{"formula": "reaction Ru(C6H6)(chd)* + O* → Ru(C6H6)* + cyclo[CH(O)CH2CH2CHCHCH]* on Ru(10-11)", "case": "chd: 1,3-cyclohexadiene", "xc": "harmonic transition-state theory on rev-vdW-DF2", "remark": "this method missed its lab check on barriers; the path may rise further; only an estimate, as no saddle converged", "log₁₀(k_1/s⁻¹), forward step, per site with θ = 1 for each adsorbed reactant, T = 200 °C": -1.6, "log₁₀(k_1/s⁻¹), forward step, per site with θ = 1 for each adsorbed reactant, T = 300 °C": 1.0, "log₁₀(k_1/s⁻¹), forward step, per site with θ = 1 for each adsorbed reactant, T = 400 °C": 2.9}
{"formula": "transfer of one oxygen atom from adsorbed MoO(acac) to the Mo(110) surface to leave adsorbed Mo(acac)", "case": "acac: acetylacetonate", "xc": "harmonic transition-state theory on optB88-vdW//rev-vdW-DF2", "remark": "the same calculation in rev-vdW-DF2 missed its lab check on barriers", "log10 of the rate constant of the forward reaction in s⁻¹ at 200 °C": 3.5, "log10 of the rate constant of the forward reaction in s⁻¹ at 300 °C": 5.2, "log10 of the rate constant of the forward reaction in s⁻¹ at 400 °C": 6.4, "log10 of the site-normalized backward rate constant in s⁻¹ at unit coverages, 300 °C": 7.0}
{"formula": "the reaction AlH(CH3)2* → AlH(CH3)* + CH3* on Al/Ni-terminated NiAl(110) precovered with 3.0 Me-amd per nm²", "case": "1.64 nm² cell, Me-amd: N,N'-dimethylacetamidinate", "xc": "harmonic transition-state theory on RPBE//rev-vdW-DF2", "remark": "the barrier may be too high, as the path starts above the reactants' lowest state; the layer rearranges into a higher form than its reference, and a lower one may exist; the reactant is unbound in this method, so this means little", "log10 of the rate constant of the forward reaction in s⁻¹ at 200 °C": 7.7, "log10 of the rate constant of the forward reaction in s⁻¹ at 300 °C": 8.5, "log10 of the rate constant of the forward reaction in s⁻¹ at 400 °C": 9.0}
{"formula": "the reaction AlH3(N(CH3)3)* → AlH2(N(CH3)3)* + H* on Al-terminated RuAl(100) precovered with 13.0 F per nm²", "case": "1.07 nm² cell", "xc": "harmonic transition-state theory on rev-vdW-DF2", "remark": "this method missed its lab check on clean surfaces' barriers; the layer rearranges into a higher form than its reference, and a lower one may exist; an adsorbed state may be short-lived; the surface itself rearranges; no saddle, as the path falls straight to the products; may be too fast, as any rise to the separated fragments isn't counted", "log10 of the rate constant of the forward reaction in s⁻¹ at 200 °C": 12.6, "log10 of the rate constant of the forward reaction in s⁻¹ at 300 °C": 12.5, "log10 of the rate constant of the forward reaction in s⁻¹ at 400 °C": 12.4}
{"formula": "CHCHCHC(ads) → CHCHCH(ads) + C(ads) on Rh(100)", "xc": "harmonic transition-state theory on RPBE//rev-vdW-DF2", "log10 of the rate constant of the forward reaction in s⁻¹ at 200 °C": 5.1, "log10 of the rate constant of the forward reaction in s⁻¹ at 300 °C": 6.5, "log10 of the rate constant of the forward reaction in s⁻¹ at 400 °C": 7.4, "log10 of the site-normalized backward rate constant in s⁻¹ at unit coverages, 300 °C": 1.2}
{"formula": "reaction Ir(C2H4)2(Cp)* → Ir(cyclo[CCHCHCHCH])(C2H4)2* + H* on Ir(211) precovered with 5.5 H per nm²", "case": "in-plane cell area 1.82 nm²", "xc": "harmonic transition-state theory on r2SCAN+rVV10//rev-vdW-DF2", "remark": "the same calculation in rev-vdW-DF2 missed its lab check on clean surfaces' barriers; an adsorbate's ring lies on the surface, and has nearly left its metal; the barrier may be far too high, as the path may not begin at the reactant's lowest pose; may be too fast, as any rise to the separated fragments isn't counted", "log10 of the rate constant of the forward reaction in s⁻¹ at 200 °C": 3.6, "log10 of the rate constant of the forward reaction in s⁻¹ at 300 °C": 5.1, "log10 of the rate constant of the forward reaction in s⁻¹ at 400 °C": 6.2}
{"formula": "reaction Ti(CH3)2Cp2* → Ti(CH2)(CH3)Cp2* + H* on Si-terminated C54-TiSi2(111) precovered with 8.8 Cl per nm²", "case": "in-plane cell area 1.82 nm²", "xc": "harmonic transition-state theory on optB88-vdW//rev-vdW-DF2", "remark": "the same calculation in rev-vdW-DF2 missed its lab check on clean surfaces' barriers; the surface itself rearranges; the layer rearranges into a lower form than its reference; the barrier may be far too high, as the path may not begin at the reactant's lowest pose; counts from the reactant's rearranged layer; the top may be too high, as its layer is in a higher form than the reactant's; may include a further rebuilding of the surface; only an estimate, as no saddle converged; may be too fast, as any rise to the separated fragments isn't counted", "log10 of the rate constant of the forward reaction in s⁻¹ at 200 °C": -17.3, "log10 of the rate constant of the forward reaction in s⁻¹ at 300 °C": -11.9, "log10 of the rate constant of the forward reaction in s⁻¹ at 400 °C": -8.1}
{"formula": "SiH3CH2CHCH2* dissociation to CH2CHCH2* and SiH3* on the mixed Ni/Si termination of NiSi(010) (b < a < c setting)", "xc": "harmonic transition-state theory on optB88-vdW//rev-vdW-DF2", "remark": "the same calculation in rev-vdW-DF2 missed its lab check on barriers; a much lower path may exist", "log10 of the rate constant of the forward reaction in s⁻¹ at 200 °C": -2.0, "log10 of the rate constant of the forward reaction in s⁻¹ at 300 °C": 0.8, "log10 of the rate constant of the forward reaction in s⁻¹ at 400 °C": 2.8, "common logarithm of the reaction probability per molecule striking the surface from the gas at 300 °C": 0.0}